Simulation summary

InAu5Sb (P4/mmm)
functional: DFT (r2SCAN)
average interband dielectric loss factor ε″ over the 800–2500 nm band: 62

ZnSrSi (P-6m2)
functional: DFT (r2SCAN)
average interband dielectric loss factor ε″ over the 800–2500 nm band: 8.5

Sn2PdMg2 (C2/m)
functional: DFT (r2SCAN)
average interband dielectric loss factor ε″ over the 800–2500 nm band: 31

Mg2YSi2 (I4/mmm)
functional: DFT (r2SCAN)
average interband dielectric loss factor ε″ over the 800–2500 nm band: 23

SnAg3Pd4 (I4/mmm)
functional: DFT (r2SCAN)
average interband dielectric loss factor ε″ over the 800–2500 nm band: 28

Li4Au5 (I4/mmm)
functional: DFT (r2SCAN)
average interband dielectric loss factor ε″ over the 800–2500 nm band: 45

LaYIr2B2N2 (P4mm)
functional: DFT (r2SCAN)
average interband dielectric loss factor ε″ over the 800–2500 nm band: 18

AuCu6Pt (P4/mmm)
functional: DFT (r2SCAN)
average interband dielectric loss factor ε″ over the 800–2500 nm band: 44

AuRh4Ti3 (R-3m)
functional: DFT (r2SCAN)
average interband dielectric loss factor ε″ over the 800–2500 nm band: 36

Zn2Ru2YC (P4/mmm)
functional: DFT (r2SCAN)
average interband dielectric loss factor ε″ over the 800–2500 nm band: 27

Rh2RuHfB (P4/mmm)
functional: DFT (r2SCAN)
average interband dielectric loss factor ε″ over the 800–2500 nm band: 16

SnZn2AuSr (I4mm)
functional: DFT (r2SCAN)
average interband dielectric loss factor ε″ over the 800–2500 nm band: 16

LaMg2Ir2 (I4/mmm)
functional: DFT (r2SCAN)
average interband dielectric loss factor ε″ over the 800–2500 nm band: 22

Ca3In2Sn4 (C2/m)
functional: DFT (r2SCAN)
average interband dielectric loss factor ε″ over the 800–2500 nm band: 24

Ni2CoTi3 (P4/mmm)
functional: DFT (r2SCAN)
average interband dielectric loss factor ε″ over the 800–2500 nm band: 30

Rh2NiSr4C5 (C2/m)
functional: DFT (r2SCAN)
average interband dielectric loss factor ε″ over the 800–2500 nm band: 14

Ni2LaP4 (I4/mmm)
functional: DFT (r2SCAN)
average interband dielectric loss factor ε″ over the 800–2500 nm band: 19

Au5Cu2Pd4 (C2/m)
functional: DFT (r2SCAN)
average interband dielectric loss factor ε″ over the 800–2500 nm band: 28

InVTiC (P-6m2)
functional: DFT (r2SCAN)
average interband dielectric loss factor ε″ over the 800–2500 nm band: 31

Sc3NiRh2In3 (P-62m)
functional: DFT (r2SCAN)
average interband dielectric loss factor ε″ over the 800–2500 nm band: 33

Nb2Rh2Pd (C2/m)
functional: DFT (r2SCAN)
average interband dielectric loss factor ε″ over the 800–2500 nm band: 61

GaAg5Pd2 (Pbam)
functional: DFT (r2SCAN)
average interband dielectric loss factor ε″ over the 800–2500 nm band: 53

AgPdBa2 (P2_1/m)
functional: DFT (r2SCAN)
average interband dielectric loss factor ε″ over the 800–2500 nm band: 13

Ga2Ru2La (I4/mmm)
functional: DFT (r2SCAN)
average interband dielectric loss factor ε″ over the 800–2500 nm band: 35

FeLuC2 (Amm2)
functional: DFT (r2SCAN)
average interband dielectric loss factor ε″ over the 800–2500 nm band: 9.2

Ti2SiAs3 (P-4m2)
functional: DFT (r2SCAN)
average interband dielectric loss factor ε″ over the 800–2500 nm band: 20

Y4GeSb2As (P2/m)
functional: r2SCAN+rVV10
average interband dielectric loss factor ε″ over the 800–2500 nm band: 18

Re4V5 (I4/mmm)
functional: DFT (r2SCAN)
average interband dielectric loss factor ε″ over the 800–2500 nm band: 38

Ba2PdP (P21/m)
functional: r2SCAN+rVV10
average interband dielectric loss factor ε″ over the 800–2500 nm band: 9.5

BiAu2CaSb (P2_1/m)
functional: r2SCAN+rVV10
average interband dielectric loss factor ε″ over the 800–2500 nm band: 32

ZnPt4Ba2Sb3 (P-4m2)
functional: DFT (r2SCAN)
average interband dielectric loss factor ε″ over the 800–2500 nm band: 20

Pt2Ni (P-3m1)
functional: DFT (r2SCAN)
average interband dielectric loss factor ε″ over the 800–2500 nm band: 55